With r2SCAN+D3(BJ), we obtain for In$_{Sb}$ (q = 0) (site 3 of 4) in In$_2$Ga$_3$AsSb$_4$ in Imm2, #44 (30-atom cell, from the pure elements) an energy of formation of 1.55 eV. With HSE06, we obtain for Ge$_{Pd}$ (q = 0) in PdNiGe in P4/nmm, #129 (24-atom cell, from the pure elements) (remark: doubtful: it includes the strain energy of another functional's geometry) an energy of formation of 2.99 eV. With HSE06, we obtain for Ca$_{i}$ (q = 0) in Sr$_2$CaAu$_4$Ga$_3$ in P-4m2, #115 (30-atom cell, from the pure elements) (remark: doubtful: it includes the strain energy of another functional's geometry) an energy of formation of 0.97 eV. With r²SCAN, we obtain for a neutral Y vacancy (3-fold site) in Y5Ga2Sn in Fmmm (32-atom cell, from the pure elements) an energy of formation of 2.21 eV.